Calculated properties

We ran DFT-LDA on Cl substituting for S (next to 2 As) in As2S5 [Fdd2] (1 in 30) (remark: doubtful: it includes the strain energy of another functional's geometry) and found that its energy of substitution is 0.4 eV.

When aluminum substituting for zinc in orthorhombic YInZnS₃ [Cmcm] (1 in 6) is calculated with HSE (remark: doubtful: it includes the strain energy of another functional's geometry), the energy of substitution is 0.6 eV.

We ran HSE06+D3(BJ) on zirconium substituting for hafnium (site 2 of 2) in trigonal Hf₂Pt₂S₃Se₅ [P3m1] (1 in 8) and found that its energy of substitution is 0.0 eV.

When strontium substituting for lanthanum (next to 2 S, 1 Sn and 3 Te) in triclinic La₆Sn₂Te₃S [P-1] (1 in 18) is calculated with r²SCAN, the energy of substitution is 0.0 eV.